With r2SCAN, we obtain for Li2Fe3O5 in P-1 a net magnetic moment of 0.90 μB/atom. Calculations on BeMnAl2O6 in P-1 with r2SCAN+U yield a net magnetic moment of 0.00 μB/atom.